DFT results

r2SCAN+rVV10 run on untwisted (0°) bilayer InSe under in-plane interlayer translation from AbbA BccB to AbbA CaaC, biaxial strain of +4%, stacking sequence read from the bottom up, capital letters denote anions (remark: not checked against measurements) finished: peak interlayer shear stress = 360 MPa, 2D elastic constant C11 of one layer = 46.3 N/m, 2D elastic constant C12 of one layer = 10.0 N/m
ωB97M-V/SMD//B3LYP-D4 run on the aqueous reaction H2O2 + Nb(O)(OH)2(NHNb(O)(OH)2) → Nb(O)(OH)2(NH2) + Nb(O)(OH)2(OOH), undissociated molecules at 1 mol/L in pure water, no explicit solvent (remark: checked against only a few measurements) finished: Gibbs energy of reaction at 25 °C = -48.9 kJ/mol, electronic energy of reaction = -50.7 kJ/mol